NaPd5Ge2 (space group I4/mcm, #140) by a learned potential, on a structure that the potential relaxed and DFT didn't => mean atomic volume of the structure optimised with a machine-learned potential and not with DFT 15.10 Å^3/atom, MLIP formation energy (MLIP-relaxed structure, no DFT relaxation) -0.376 eV per atom, ΔE_MLIP vs. competing phases (MLIP-relaxed, not DFT-relaxed) 130 meV/atom
CsRe3Te3 (space group P63/m, #176) by a learned potential, on a structure that the potential relaxed and DFT didn't => mean atomic volume of the structure optimised with a machine-learned potential and not with DFT 27.58 Å^3/atom, MLIP formation energy (MLIP-relaxed structure, no DFT relaxation) -0.138 eV per atom, ΔE_MLIP vs. competing phases (MLIP-relaxed, not DFT-relaxed) 255 meV/atom
Cs2NiO4 (space group Pnma) by a learned potential, on a structure that the potential relaxed and DFT didn't => mean atomic volume of the structure optimised with a machine-learned potential and not with DFT 20.26 Å^3/atom, MLIP formation energy (MLIP-relaxed structure, no DFT relaxation) -0.926 eV per atom, ΔE_MLIP vs. competing phases (MLIP-relaxed, not DFT-relaxed) 254 meV/atom
Tc2Os2C (space group P63/mmc, #194) by a learned potential, on a structure that the potential relaxed and DFT didn't => mean atomic volume of the structure optimised with a machine-learned potential and not with DFT 12.28 Å^3/atom, MLIP formation energy (MLIP-relaxed structure, no DFT relaxation) -0.030 eV per atom, ΔE_MLIP vs. competing phases (MLIP-relaxed, not DFT-relaxed) 37 meV/atom
V2Zn (space group I4/mmm, #139) by a learned potential, on a structure that the potential relaxed and DFT didn't => mean atomic volume of the structure optimised with a machine-learned potential and not with DFT 13.97 Å^3/atom, MLIP formation energy (MLIP-relaxed structure, no DFT relaxation) 0.044 eV per atom, ΔE_MLIP vs. competing phases (MLIP-relaxed, not DFT-relaxed) 91 meV/atom
Re3H (space group R-3c) by a learned potential, on a structure that the potential relaxed and DFT didn't => mean atomic volume of the structure optimised with a machine-learned potential and not with DFT 11.39 Å^3/atom, MLIP formation energy (MLIP-relaxed structure, no DFT relaxation) 0.029 eV per atom, ΔE_MLIP vs. competing phases (MLIP-relaxed, not DFT-relaxed) 32 meV/atom
Ca3OsN3 (space group P63/m, #176) by a learned potential, on a structure that the potential relaxed and DFT didn't => mean atomic volume of the structure optimised with a machine-learned potential and not with DFT 16.49 Å^3/atom, MLIP formation energy (MLIP-relaxed structure, no DFT relaxation) -0.613 eV per atom, ΔE_MLIP vs. competing phases (MLIP-relaxed, not DFT-relaxed) 76 meV/atom
AuZn2 (space group I4/mmm, #139) by a learned potential, on a structure that the potential relaxed and DFT didn't => mean atomic volume of the structure optimised with a machine-learned potential and not with DFT 15.07 Å^3/atom, MLIP formation energy (MLIP-relaxed structure, no DFT relaxation) -0.206 eV per atom, ΔE_MLIP vs. competing phases (MLIP-relaxed, not DFT-relaxed) 28 meV/atom
Na2Sr5LaPt2 (space group C2, #5) by a learned potential, on a structure that the potential relaxed and DFT didn't => mean atomic volume of the structure optimised with a machine-learned potential and not with DFT 41.24 Å^3/atom, MLIP formation energy (MLIP-relaxed structure, no DFT relaxation) -0.264 eV per atom, ΔE_MLIP vs. competing phases (MLIP-relaxed, not DFT-relaxed) 149 meV/atom
Li3Pd2 (space group R-3m, #166) by a learned potential, on a structure that the potential relaxed and DFT didn't => mean atomic volume of the structure optimised with a machine-learned potential and not with DFT 14.41 Å^3/atom, MLIP formation energy (MLIP-relaxed structure, no DFT relaxation) -0.307 eV per atom, ΔE_MLIP vs. competing phases (MLIP-relaxed, not DFT-relaxed) 63 meV/atom
LiPd2Ag2 (space group P63/mmc, #194) by a learned potential, on a structure that the potential relaxed and DFT didn't => mean atomic volume of the structure optimised with a machine-learned potential and not with DFT 14.94 Å^3/atom, MLIP formation energy (MLIP-relaxed structure, no DFT relaxation) -0.176 eV per atom, ΔE_MLIP vs. competing phases (MLIP-relaxed, not DFT-relaxed) 34 meV/atom
MoZn (space group Cmme, #67) by a learned potential, on a structure that the potential relaxed and DFT didn't => mean atomic volume of the structure optimised with a machine-learned potential and not with DFT 14.98 Å^3/atom, MLIP formation energy (MLIP-relaxed structure, no DFT relaxation) 0.082 eV per atom, ΔE_MLIP vs. competing phases (MLIP-relaxed, not DFT-relaxed) 121 meV/atom
Ge2Sb3Te4 (space group P-3m1) by a learned potential, on a structure that the potential relaxed and DFT didn't => mean atomic volume of the structure optimised with a machine-learned potential and not with DFT 28.16 Å^3/atom, MLIP formation energy (MLIP-relaxed structure, no DFT relaxation) -0.016 eV per atom, ΔE_MLIP vs. competing phases (MLIP-relaxed, not DFT-relaxed) 78 meV/atom
KIn3Se4 (space group Pm-3m, #221) by a learned potential, on a structure that the potential relaxed and DFT didn't => mean atomic volume of the structure optimised with a machine-learned potential and not with DFT 24.91 Å^3/atom, MLIP formation energy (MLIP-relaxed structure, no DFT relaxation) -0.624 eV per atom, ΔE_MLIP vs. competing phases (MLIP-relaxed, not DFT-relaxed) 245 meV/atom
Y3GaTe6 (space group Cmc21, #36) by a learned potential, on a structure that the potential relaxed and DFT didn't => mean atomic volume of the structure optimised with a machine-learned potential and not with DFT 31.46 Å^3/atom, MLIP formation energy (MLIP-relaxed structure, no DFT relaxation) -1.315 eV per atom, ΔE_MLIP vs. competing phases (MLIP-relaxed, not DFT-relaxed) 42 meV/atom
Pd5AlGe2 (space group I4/mcm) by a learned potential, on a structure that the potential relaxed and DFT didn't => mean atomic volume of the structure optimised with a machine-learned potential and not with DFT 14.51 Å^3/atom, MLIP formation energy (MLIP-relaxed structure, no DFT relaxation) -0.594 eV per atom, ΔE_MLIP vs. competing phases (MLIP-relaxed, not DFT-relaxed) 110 meV/atom